Ni5 Pd1 V2 (I4/mmm, no. 139) by LDA -> magnetic moment 0.28 μB/atom
Ga3 La1 Sc2 (P4/mmm, no. 123) by PBEsol -> density of states within about 0.4 eV of the Fermi level 0.587 states/eV per atom, highest zone-centre vibration of the computed cell 256.1 cm⁻¹
PbSnTe2 (R3m), -2.4% uniaxial strain along [1-100] by HSE06 -> lattice constant a 4.377 Å, lattice constant c 24.70 Å, density 6.949 g/cm³, mean distance to the nearest neighbour 3.034 Å, shortest distance from Te to its first shell of neighbours 3.000 Å, longest distance from Te to its first shell of neighbours 3.395 Å
Ta1 W4 (R-3m, no. 166), -1% biaxial strain in the (11-20) plane by PET-OMAD-S (machine-learned potential) -> volume 15.9 Å³/atom